Compound	Space group	Case	Theory	Remark	Result
cubic Laves phase ZrMo2	-	+1.6% biaxial strain parallel to (001)	DFT-r2SCAN	without LO-TO splitting	highest phonon wavenumber at q = 0 (without LO–TO splitting) 313 cm^-1
HfTa2W4N7	C2/m	-	SevenNet-0 (machine-learned potential)	-	E_form -0.66 eV/atom